Computed values

Formula	Symmetry	System	Method	Remark	Result
titanium aluminide (TiAl)	#187	-	LDA	doubtful	net spin moment 0.00 μB per atom
Mo3AlC2	P63/mmc	+2.4% biaxial strain in the (0001) plane	PBEsol	-	DOS within ~0.4 eV of E<sub>F</sub> 0.718 states/eV per atom; strain energy 16.59 meV atom⁻¹; mean in-plane stress σ<sub>∥</sub> (positive = tensile) 8.488 GPa
Mo<sub>2</sub>Ni<sub>3</sub>Ag<sub>3</sub>	#6	under +4.5% shear between [010] and [100]	PET-OMat-S (machine-learned potential)	-	strain energy 4.723 meV atom⁻¹; shear component of the stress tensor 2.326 GPa
MnZnS<sub>2</sub>	#8	-	PBE	-	minimum distance from Mn to its nearest neighbors 2.342 Å; longest Mn–X distance (X = first-shell neighbor) 2.412 Å
AuAg<sub>2</sub>In	#225	-	SCAN	-	DOS within ~0.2 eV of E<sub>F</sub> 0.269 states/eV per atom; average band velocity magnitude at E<sub>F</sub> 13.34 10⁵ m/s
CdGe<sub>2</sub>SiTe<sub>5</sub>	#156	-	PBE	doubtful: it includes the strain energy of another functional's geometry	heat of formation -0.03 eV atom⁻¹
ZnGeSi2P4	#82	-	PBE	-	DOS within ~0.2 eV of E<sub>F</sub> 0.231 states/eV per atom
TiHf<sub>2</sub>NbO<sub>8</sub>	#65	biaxial ε<sub>∥</sub> = +1.6%, (001) plane	PBEsol	doubtful	DOS within ~0.4 eV of E<sub>F</sub> 0.305 states/eV per atom; electron spin polarization in an energy window around E<sub>F</sub> 47.50 %